1. rhombohedral CsPbCl₃ (R3m), biaxially strained by +1% in the (0001) plane: SevenNet-l3i5 (machine-learned potential) (remark: doubtful; without LO-TO splitting) maximum zone-center phonon frequency (no LO-TO splitting) 110 cm^-1